Task: estimate the RPBE result for the (112) surface of Ca3Pd4As4 (Pmmm) (remark: on (112), next to As and Ca, at a higher saddle than the lowest, with the bond at 1.64 Å).
Answer: transition-state energy for splitting O2 in RPBE -1.58 eV